Simulation summary

| compound | symmetry | case | theory | remark | isotropic HFCC of titanium-47 [MHz] | ⁴⁷Ti anisotropic hyperfine coupling b (A∥ = a + 2b) [MHz] | CQ(⁴⁷Ti) [MHz] | spin density integrated over the atom's Voronoi cell [electrons] |
|---|---|---|---|---|---|---|---|---|
| rutile titanium(IV) oxide | P4_2/mnm, #136 | Ga_{Ti}-Al_{Ti} pair, charge -1, spin 1/2, about C1 symmetry, nucleus: Ti with 6 O at 1.89 to 2.00 Å, 4.45 Å from the atom with the most spin | DD-PBE0 on HSE06 geometries | this charge is never the stable one | -0.54 | -0.18 | -19.7 | 0.000 |